When the reaction AlI* → Al* + I* on Al-terminated θ-CuAl2(001) is calculated with harmonic transition-state theory on rev-vdW-DF2 (remark: this method missed its lab check on barriers), the log10 k_fwd (s⁻¹) at 200 °C is 11.4, the log10 k_fwd (s⁻¹) at 300 °C is 11.5, the log10 k_fwd (s⁻¹) at 400 °C is 11.6, the log10 of the reverse rate constant in s⁻¹ at 300 °C, per site at unit coverages is 9.6 and the common logarithm of the reaction probability per molecule striking the surface from the gas at 300 °C is 0.0.
We ran r²SCAN on an O atom (bonded to 1 In and 2 Ga; 2.96 Å from the defect) at an O vacancy (charge +2; the missing O was bonded to 2 In and 1 Ga; nearest metals In at 2.2 Å, In at 2.2 Å, Ga at 2.3 Å, Ga at 3.5 Å and Ga at 3.5 Å) in a-InGaO (In:Ga = 1:1) (remark: not checked against measurements; a learned potential made the glass; without the cell's charged background, about 0.2 eV higher per unit of positive charge; with the core hole its sign may differ) and found that its O 1s BE shift (initial state only) vs. mean O BE of the defect-free film is 0.06 eV and its initial-state ΔBE(O 1s) vs. the same atom without the defect is 0.42 eV.